{"formula": "VIr2", "sg": "I41/amd", "case": "(101) surface, 3.7 Å film", "xc": "r²SCAN", "magnetization M [μ_B/atom]": 0.02}
{"formula": "Ge2SeO3", "sg": "P21", "xc": "GGA-PBEsol", "remark": "doubtful", "harmonic mean of the directional hole effective masses [m_e]": 3.869}